First-principles data

crystal  symmetry  method  mean electron effective mass [m_e]
hexagonal gallium(II) sulfide  -  r²SCAN+D4  0.54
YCuTe2  No. 156  r²SCAN+rVV10  0.55
Pb4Se3Cl2  No. 164  r²SCAN+rVV10  0.28
ScSbO4  No. 65  DFT-r2SCAN  0.39